* YCoH6 (space group R-3m, #166): r2SCAN ΔH_f -0.41 eV/atom